First-principles data

Crystal & Symmetry & Theory & Phonon-limited resistivity at 300 K along the most conductive direction (r2SCAN) [μΩ-cm] \\
\hline
Nb$_6$GaC$_4$ & Cmcm, #63 & r²SCAN & 46.71 \\